Mn5SiC in Cmcm; r2SCAN meta-GGA; interband ε2 (0.5 eV): 54; interband ε2 (0.75 eV): 44; interband ε2 (1 eV): 34; interband ε2 (1.25 eV): 33; interband ε2 (1.5 eV): 28; interband ε2 (2 eV): 22
ordered PtIn0.5Ga1.5 in Pmc21; r2SCAN meta-GGA; interband ε2 (3 eV): 14; interband ε2 (5 eV): 8.4
Ti3Co2Au in P4/mmm; r2SCAN meta-GGA; interband ε2 (3 eV): 22; interband ε2 (5 eV): 10
ordered BiSb0.5As0.5 in R3m; r²SCAN+rVV10; interband ε2 (3 eV): 27; interband ε2 (5 eV): 4.9
La2YPt2AgIn3 in Amm2; r2SCAN meta-GGA; interband ε2 (0.5 eV): 40; interband ε2 (0.75 eV): 26; interband ε2 (1 eV): 29; interband ε2 (1.25 eV): 34; interband ε2 (1.5 eV): 33; interband ε2 (2 eV): 16
CaRh2Ga2 in I4/mmm; r2SCAN meta-GGA; interband ε2 (3 eV): 9.7; interband ε2 (5 eV): 4.8
CaIrInSn in Cmc21; r2SCAN meta-GGA; interband ε2 (3 eV): 12; interband ε2 (5 eV): 7.6
Pd8Bi2Se in C2/m; r2SCAN meta-GGA; interband ε2 (3 eV): 13; interband ε2 (5 eV): 6.3